Formula & Space group & Method & Field gradient Vzz (Ge) [×10²¹ V/m²] & Field gradient's asymmetry (Ge) & Quadrupole coupling size (Ge) [MHz] & Highest NQR line (Ge) [MHz] \\
\hline
tetragonal Cs3Ge2I7 & I4/mmm & r²SCAN+rVV10 & 0.22 & 0.00 & 1.06 & 0.177 \\